Simulation summary

We ran r²SCAN+rVV10 on TlTe2 (I4/mmm) and found that its density is 6.99 g/cc, its decomposition energy ΔEd (compound minus competing phases) is 64 meV atom⁻¹, its cohesive energy per atom is 2.58 eV per atom and its DOS at EF is 0.32 per eV per atom.
We ran r²SCAN+rVV10 on K5BaH2 (P-3m1) and found that its density is 1.46 g/cc, its decomposition energy ΔEd (compound minus competing phases) is 118 meV atom⁻¹, its cohesive energy per atom is 1.57 eV per atom and its DOS at EF is 0.54 per eV per atom.
When Sr2Au6Cd5O2 (I4/mmm) (no spin) is calculated with r²SCAN+rVV10, the density is 11.80 g/cc, the cohesive energy per atom is 3.48 eV per atom and the DOS at EF is 0.227 per eV per atom.
When Li3AuH (Pm-3m) is calculated with r²SCAN, the density is 5.95 g/cc, the cohesive energy per atom is 2.51 eV per atom and the DOS at EF is 0.254 per eV per atom.